SCAN gives PdTa2 [I4/mcm, No. 140] a calculated band gap of 0.00 eV.
DFT-HSE06 gives Al4In2YGd [P4/mmm, No. 123] (1/1 superlattice) a mean atomic volume of 21.1 Å3/atom.
DFT-r2SCAN predicts that Cr2Mn3Al [P4/mmm] has an a-axis lattice constant of 2.807 angstrom, a lattice parameter c of 8.524 angstrom, a ρ_calc of 7.316 g/cm3, a mean nearest-neighbour (NN) spacing of 2.395 angstrom and an average bond length from Al to its 14 closest atoms of 2.652 angstrom.
DFT-PBEsol predicts that AgAlS2 [P3m1] has an E_form of -0.74 eV/atom.